First-principles data

CuFeO2 (space group No. 194), AFM ↑↓↑↓ / WC / maximum spin magnetic moment on a single atom: 1.055 Bohr magnetons / energy referenced to the calculation started from parallel spins: 4.121 meV per Fe atom [measured: CuFeO2 (delafosite, R-3m): ordered moment 4.4 μB (for Fe)]
Co3ZnMn8O16 (space group No. 115) / PBE+U / maximum spin magnetic moment on a single atom: 3.870 Bohr magnetons
H4MnAs3NS6 (space group R3), +2.25% biaxial strain in the (0001) plane, other dimensions held / HSE / maximum spin magnetic moment on a single atom: 4.573 Bohr magnetons / elastic strain energy: 3.551 meV atom⁻¹ / avg. in-plane stress (+ = tension): 1.251 GPa
Rb2UBr6 (space group No. 225), biaxial ε∥ = +3%, (001) plane / r²SCAN / maximum spin magnetic moment on a single atom: 2.127 Bohr magnetons / elastic strain energy: -34.64 meV atom⁻¹ / avg. in-plane stress (+ = tension): 0.346 GPa
Li2MnTeO6 (space group No. 146), parallel spin alignment / GAM / maximum spin magnetic moment on a single atom: 2.995 Bohr magnetons
beta-oxygen (O), biaxial ε∥ = +1%, (0001) plane / HSEsol / maximum spin magnetic moment on a single atom: 0.830 Bohr magnetons
ZrVSi2O7 (space group No. 5), (110)-layered antiferromagnetic order / HSE / maximum spin magnetic moment on a single atom: 2.664 Bohr magnetons
Cs5CoSO2 (space group No. 123) / LDA+U / maximum spin magnetic moment on a single atom: 1.844 Bohr magnetons
Cu2MnGa (space group No. 225), ↑↑↓↓ spin order / GGA-PBEsol / maximum spin magnetic moment on a single atom: 3.422 Bohr magnetons / energy relative to the solution from a ferromagnetic initial guess: 104.4 meV per Mn atom / DOS within ~0.4 eV of EF: 0.442 states/eV per atom
Pb2FeNbO6 (space group Fm-3m) / TPSS (remark: not the ground state) / maximum spin magnetic moment on a single atom: 4.034 Bohr magnetons [measured: PbFe0.5Nb0.5O3 (alloy, rhombohedral perovskite, R3): ordered moment 0.8 μB (polycrystal, for Fe, 77 K, neutron diffraction)]
Cr2O3 (space group Immm), spins 120° spiral / GGA-PBEsol / maximum spin magnetic moment on a single atom: 2.261 Bohr magnetons / E − E(FM start): -65.29 meV per Cr atom [measured: Cr2O3 (corundum, R-3c): ordered moment 2.76 μB (for Cr)]
Ca2MgRhO6 (space group No. 148), biaxial ε∥ = -1.2%, (0001) plane / HSE (remark: not the ground state) / maximum spin magnetic moment on a single atom: 1.589 Bohr magnetons
BiTl2FeO6 (space group P1), spins up-up-down / AM05 / maximum spin magnetic moment on a single atom: 3.639 Bohr magnetons / energy referenced to the calculation started from parallel spins: -48.48 meV per Fe atom
SrV2MoO8 (space group C2/m), -2.25% biaxial strain in the (010) plane / ωB97X / maximum spin magnetic moment on a single atom: 1.606 Bohr magnetons
La2NiPtO6 (space group P21/c), spins alternating (001) planes / r²SCAN / maximum spin magnetic moment on a single atom: 1.600 Bohr magnetons / relative energy E_rel (FM-initialized state taken as zero): 3.18 meV per Ni atom
CsCrSO6 (space group No. 149), parallel spin alignment / GAM / maximum spin magnetic moment on a single atom: 1.469 Bohr magnetons